With r²SCAN, we obtain for La4TiO4Se4 (C2/m) an energy separation ΔE to the next valence band of 0.09 eV.